When the gas-phase dissociative electron attachment e⁻ + AlH(OMe) → AlH + OCH3⁻ is calculated with CCSD(T)//ωB97X-D3(BJ) (remark: not checked against measurements), the thermochemical threshold Eth(0 K) is 1.90 eV.

When interstitial O paired with Ni substituting for Cu in Cu in Fm3̄m (108-site supercell, 1.87 Å apart, sharing 4 host neighbours, O beside 5 Cu) is calculated with RPBE on rescaled r²SCAN geometries (remark: not checked against measurements), the binding energy Eb (positive values indicate an attractive interaction) is 0.052 eV.